Simulation summary

Calculations on HCHO adsorbed on Si/Ti-terminated C54-TiSi2(131) (axes a < b < c) with detailed balance with unit sticking on RPBE//rev-vdW-DF2 (remark: the same calculation in rev-vdW-DF2 missed its lab check on binding energies) yield a log10 of the thermal desorption rate constant k_des in s⁻¹ at 200 °C of 0.5, a log10 of the thermal desorption rate constant k_des in s⁻¹ at 300 °C of 3.4 and a log10 of the thermal desorption rate constant k_des in s⁻¹ at 400 °C of 5.4.
Calculations on the gas-phase dissociative ionization e⁻ + SeMe(SH) → Se(SH) + CH3⁺ + 2 e⁻ with CCSD(T)//ωB97X-D3(BJ) (remark: not checked against measurements) yield a minimum energy thermochemically required for the reaction at 0 K of 12.19 eV.
With harmonic transition-state theory on RPBE//rev-vdW-DF2, we obtain for SiHCH3(a) → SiCH3(a) + H(a) on the Mo(110) facet (remark: the saddle is mainly another motion than the bond's breaking) a log10 k_fwd (s⁻¹) at 200 °C of 9.9, a log10 k_fwd (s⁻¹) at 300 °C of 10.4, a log10 k_fwd (s⁻¹) at 400 °C of 10.7 and a log10 of the backward rate constant in site⁻¹ s⁻¹ at 300 °C and unit coverages of 7.2.
With ωB97X-D3(BJ), we obtain for the transition state of the gas-phase reaction CoCp(CO) + Si(OH)2(OSiH3)2 → CoH(OSi(OH)(OSiH3)2)Cp(CO) (triplet path; second reactant: a molecular model of a geminal silanol; surface modeled: silica) a r(H–O) for the bond being broken of 1.63 Å, an order of the breaking hydrogen-oxygen bond from Mayer analysis of 0.12, a d(Co–H) of the forming bond of 1.46 Å, a Mayer bond order of the forming Co-H bond of 0.67, a d(Co–O) of the forming bond of 2.02 Å and a Mayer bond order of the forming Co-O bond of 0.49.
With rev-vdW-DF2//r2SCAN+rVV10, we obtain for the reaction O-H* + HfCp2Me2 → O-Hf(C5H5)2Me* + CH4 (HfCp2Me2 = bis(cyclopentadienyl)dimethylhafnium) on non-crystalline HfO2 with 6.7 surface OH groups per square nanometer (simulation cell cross-section 1.19 nm²) (remark: not checked against measurements; one patch of a glass that a learned potential made) an energy of the adsorbed products relative to the separated reactants of -2.49 eV, a ΔEr for non-interacting reactants going to non-interacting products of -2.22 eV and a gaseous product desorption energy of 0.26 eV.
Calculations on orthorhombic dinickel silicide with GGA-PBEsol (remark: not checked against measurements) yield a ballistic-limit conductance per cross-sectional area, current crossing the (111) plane of 0.677 ×10¹⁵ S/m² and an orientation-averaged ballistic conductance per unit area of 0.664 ×10¹⁵ S/m².
Calculations on Ca-doped BaZrO3 perovskite (6 Ca replacing Ba per 8 f.u.) (1 SQS cell, unstressed, sp. gr. P42mc, apc ≤ bpc ≤ cpc, monodomain, 0 K, const. strain) with r2SCAN+rVV10 with PBEsol's Born charges and ε∞ (remark: not checked against measurements; the perovskite cell's tilts and polarity may come from its cation order; the cell is polar, so this may be a frozen ferroelectric's response) yield a relative permittivity εr in the c direction from the D–E chord between ±1 MV/cm of 56.3, a field-induced polarization at 1 MV/cm along the c axis of 4.90 μC/cm2 and a c-axis energy storage density (ESD) at 1 MV/cm of 2.44 J/cm³.
Calculations on O on an outer site of N in free-standing monolayer MoSi2N4 with r2SCAN+rVV10 (remark: a shallow level, mostly set by the cell's size; depends on the cell's size; such values missed their lab check) yield a (1+/0) charge transition level above the VBM of 1.56 eV, a donor ionization energy (1+/0) of 0.35 eV and a (+1/0) charge transition level relative to the vacuum level of -3.92 eV.
With r²SCAN, we obtain for the F_{As} defect in zinc-blende aluminium arsenide (q = +2, with off-site relaxation of the fluorine atom) a minimum principal value of the onsite force-constant tensor Φii of the fluorine atom of 2.9 eV/Å², a middle eigenvalue of the on-site force-constant matrix of F of 3.7 eV/Å² and a F self-force constant along the stiffest principal axis of 6.5 eV/Å².
Calculations on the reaction O-MoOCl3* + H2O → O-MoOCl2(OH)* + HCl (co-reactant's ligand exchange; following O-H* + MoOCl4 → O-MoOCl3* + HCl; the grafted Mo is bonded to one O of the surface) on α-cristobalite SiO2(101) with 4.9 single silanols per nm² (1.63 nm² cell) with transition-state theory on ωB97M-V//r2SCAN+rVV10 with a CCSD(T) cluster correction (remark: r2SCAN+rVV10 missed its lab check on barriers; the products lie above the transition state) yield a base-10 logarithm of the rate constant (s⁻¹) at 300 °C, with the adsorbed state as the initial state of 6.0 and a base-10 logarithm of the rate constant (s⁻¹) at 400 °C, with the adsorbed state as the initial state of 6.9.
With DD-PBE0 on HSE06 geometries, we obtain for the Au_{Si}-B_{Si} associate in diamond cubic elemental silicon (charge 0, spin 1, about C1 symmetry, nucleus: Si with 4 Si at 2.35 to 2.39 Å, 3.6 Å from the atom with the most spin, mean of 2 alike) (remark: the ground state is unsure; the isotropic part lacks core polarization) a ²⁹Si Fermi contact term of -19.4 MHz and an anisotropic HF interaction constant b for ²⁹Si (defined by A∥ = a + 2b) of -3.20 MHz.
Calculations on the Σ5 (210)[001] symmetric tilt GB in CsCl-type NiAl with Si on Ni sites (1.36 solute atoms/nm²) with r²SCAN yield a smallest distance between an silicon atom and any nickel atom of 2.27 Å, a smallest distance between an silicon atom and any aluminum atom of 2.51 Å, a net atomic charge of the Si solute from Bader analysis of -0.96 e and an expansion normal to the boundary relative to the clean boundary of 0.04 Å.
Calculations on Ru(PhEt)(chd) adsorbed on Ru(10-15) (PhEt: ethylbenzene, chd: 1,3-cyclohexadiene) with detailed balance with unit sticking on rev-vdW-DF2 (remark: this method missed its lab check on binding energies; a bond is so stretched that an adsorbate may be little more than its pieces; some starts fell apart, so it may be short-lived) yield a log10 of the thermal desorption rate constant k_des in s⁻¹ at 200 °C of -40.7, a log10 of the thermal desorption rate constant k_des in s⁻¹ at 300 °C of -30.3 and a log10 of the thermal desorption rate constant k_des in s⁻¹ at 400 °C of -23.0.
Calculations on a Ti atom (bonded to 4 N, and to Co of the surface) of intact adsorbed Ti(NMe2)4 on bare CoSi2(111), ending in a Si-Co-Si trilayer (coverage 0.91 per nm²) with PBEsol ΔSCF on r2SCAN+rVV10 geometries (remark: not checked against measurements; less sure for a transition metal in a compound) yield a core-level Ti 2p3/2 binding-energy shift (relative to Ti bonded to 4 N in gaseous Ti(NMe2)4, after adding the adsorbate-free surface's work function) of 0.07 eV.
With r2SCAN+rVV10, we obtain for iPrOH adsorbed on β-Si3N4(0001) with 6.0 F and 6.0 NH per nm² (coverage 0.67 per nm², intact) a Bader charge on the adsorbate (net, positive for electron loss) of 0.03 e and an adsorbate-induced shift of the vacuum level of -0.33 eV.
Calculations on gaseous Mo(iPr)Cl5 (name: pentachloro(isopropyl)molybdenum) with ωB97X-D3(BJ) yield a distance from central Mo to ligand C of 2.243 Å, a smallest molybdenum–chlorine internuclear separation (central atom to ligand) of 2.246 Å, a maximum Mo–Cl distance (central atom to ligand) of 2.358 Å, a smallest angle subtended at molybdenum by its carbon and chlorine neighbours of 73 degrees, a largest C–Mo–Cl bond angle of 151 degrees and a smallest angle between two Mo–Cl bonds at the same Mo atom of 79 degrees.
Calculations on an O atom (bonded to 2 In and 2 Ga; 3.16 Å from the defect) at an O vacancy (charge +2; the missing O was bonded to 2 In, 1 Ga and 1 Zn; nearest metals In at 2.1 Å, Zn at 2.4 Å, Ga at 2.4 Å, In at 2.7 Å and In at 3.5 Å) in amorphous In-Ga-Zn-O (In:Ga:Zn = 2:1:1) with HSE06 on r2SCAN geometries (remark: such values missed their lab check; a learned potential made the glass; the structure isn't a minimum in HSE06) yield a C_Q (e²qQ/h) of ¹⁷O of 2.87 MHz.
Calculations on aqueous [Ce(NH3)(OH)(H2O)7]³⁺ (capped square antiprismatic, singlet) with B3LYP-D4/C-PCM with no outer waters yield a r(Ce–NH₃) of 2.548 Å, a Ce–O distance to the hydroxido ligand of 2.058 Å, a shortest Ce–OH2 bond length of 2.500 Å and a longest Ce–OH2 bond length of 2.586 Å.
Calculations on Al3Ni2 (0001) (P-3m1, No. 164) (D513 structure, 19.4 Å slab, relaxed in the 1×1 cell, cut between atomic planes 1.44 Å apart, with Al outermost on both sides, for the outermost Al atom) with r²SCAN yield an outward relaxation relative to the bulk-terminated position of -0.06 Å, a lateral atomic relaxation from the bulk-truncated position of 0.00 Å, a partial charge from Bader analysis of 1.30 e and a closest Al-Ni contact of 2.39 Å.
With CCSD(T)//ωB97X-D3(BJ), we obtain for the capture of a free electron by vapor-phase MoBr2(CO) with dissociation to MoBr2⁻ + CO (remark: not checked against measurements) a minimum energy thermochemically required for the reaction at 0 K of -1.65 eV.
With HSE06 on r2SCAN geometries, we obtain for Al-substituted SiGe (F-43m, 3.12% Al occupancy on the Si site, 7.3×10²⁰ cm⁻³) (ordered alloy, neutral dopants in a periodic supercell, undoped r2SCAN lattice parameters, without SOC) (remark: this method missed its lab check) a hole optical effective mass of 0.325 m_e and an unscreened Drude plasma energy of 1.76 eV.
Calculations on an O atom (bonded to 2 In and 1 Ga; 2.69 Å from the defect) at an O vacancy (charge 0; the missing O was bonded to 1 In and 2 Ga; nearest metals Ga at 1.5 Å, In at 1.7 Å, Ga at 2.5 Å, Zn at 3.3 Å and In at 3.4 Å) in low-density amorphous structure of InGaZnO4 at 5.53 grams per cubic centimetre with HSE06 on r2SCAN geometries (remark: such values missed their lab check; a learned potential made the glass) yield a C_Q (e²qQ/h) of ¹⁷O of 5.30 MHz.
Calculations on polar orthorhombic (Pca21) HfO2 with Tb on 12.5% of the cation sites and compensating vacancies on 3.12% of the O sites (stress-free, one quasi-random Hf28Tb4O62 cell) with LDA (remark: not checked against measurements) yield a Hill-averaged bulk modulus of 222 GPa and a shear modulus G (VRH) of 93 GPa.
With DD-PBE0 on r2SCAN geometries, we obtain for an extra Ba atom in organosilicate glass (SiCOH) with CH2 as a quarter of its bridges (averaged over the lowest-energy site in each cell) (remark: not checked against measurements; the glass is a bond-switching model) a (2+/0) charge transition level above the VBM of 5.35 eV.